Calculated properties

amorphous InGaZnO4 (a-InGaZnO4), Zn atom (bonded to 5 O; 3.45 Å from the defect) at interstitial H (charge +1; as a hydroxyl; nearest metals In at 2.4 Å, In at 2.7 Å, Zn at 2.8 Å, Ga at 2.8 Å and In at 2.9 Å) / r2SCAN meta-GGA (remark: such values missed their lab check; a learned potential made the glass; the sign means little, as η is near 1) / ⁶⁷Zn NMR quadrupolar coupling parameter C_Q -11.2 MHz / quadrupole asymmetry parameter η 0.96
amorphous In-Ga-Zn oxide (In:Ga:Zn = 1:3:6), Zn atom (bonded to 4 O; to 5 O without the defect; 2.88 Å from the defect) at interstitial H (charge -1; as H on metal; nearest metals Zn at 1.6 Å, Zn at 1.7 Å, Ga at 2.3 Å, Zn at 2.9 Å and Zn at 3.0 Å) / HSE06 on r2SCAN geometries (remark: such values missed their lab check; a learned potential made the glass; usually not the lowest form at this charge) / ⁶⁷Zn NMR quadrupolar coupling parameter C_Q 13.5 MHz
amorphous In-Ga-Zn oxide (In:Ga:Zn = 4:2:3), Zn atom (bonded to 4 O; 2.37 Å from the defect) at interstitial H (charge +1; as a hydroxyl; nearest metals Zn at 2.4 Å, In at 2.4 Å, In at 2.7 Å, In at 2.8 Å and In at 3.0 Å) / HSE06 on r2SCAN geometries (remark: such values missed their lab check; a learned potential made the glass) / ⁶⁷Zn NMR quadrupolar coupling parameter C_Q 28.7 MHz
amorphous indium-zinc oxide (1:3 In:Zn), Zn atom (bonded to 5 O; to 3 O without the defect; 3.73 Å from the defect) at an O vacancy holding one H (charge -1; as H on metal; the missing O was bonded to 1 In and 3 Zn; nearest metals Zn at 1.9 Å, Zn at 2.0 Å, Zn at 2.1 Å, In at 2.1 Å and Zn at 3.0 Å) / r2SCAN meta-GGA (remark: such values missed their lab check; a learned potential made the glass; it may ionize in a larger cell; metals trap two of the electrons, and in HSE06 such forms are almost never as stable as charge +1) / ⁶⁷Zn NMR quadrupolar coupling parameter C_Q 16.2 MHz / quadrupole asymmetry parameter η 0.46